Calculated properties

orthorhombic Ba3Sn5 (#63), (001) in-plane biaxial strain of +2% by r²SCAN -> strain energy Es 5.085 meV per atom, average of the two in-plane principal stresses (tension taken as positive) 1.217 GPa
tetragonal LiO2Br (#138), (001) in-plane biaxial strain of +1.2% by rev-vdW-DF2 -> strain energy Es 0.425 meV per atom, average of the two in-plane principal stresses (tension taken as positive) 0.533 GPa
D019 trititanium aluminide, (10-10) in-plane biaxial strain of -1.2% by HSE -> strain energy Es 2.911 meV per atom, average of the two in-plane principal stresses (tension taken as positive) -2.736 GPa
A15 Nb3Si, ε = +2.4% along [001], all other strain components zero by r²SCAN (remark: doubtful) -> strain energy Es 6.042 meV per atom
monoclinic Ba2SrTi3O9 (#8), applied [001]–[100] shear of +1.5% by GGA-PBEsol -> strain energy Es 0.976 meV per atom, shear component of the stress tensor 1.683 GPa
AlB2-type chromium diboride, (0001) in-plane biaxial strain of -1% by HSE (remark: doubtful) -> strain energy Es 3.716 meV per atom, average of the two in-plane principal stresses (tension taken as positive) -7.567 GPa
orthorhombic V2Cu3Ni3 (#47), +1.2% strain applied along the [010] axis by PET-OMat-S (machine-learned potential) (remark: doubtful: it relaxed to a cell whose proportions differ from the given one's by over 8%) -> strain energy Es 0.384 meV per atom, uniaxial stress σ (positive in tension) 0.805 GPa
rhombohedral Sb2Se2Te (#160), applied [11-20]–[0001] shear of +2.4% by PET-OMAD-S+D3(BJ) (machine-learned potential) -> strain energy Es 1.692 meV per atom, shear component of the stress tensor 0.862 GPa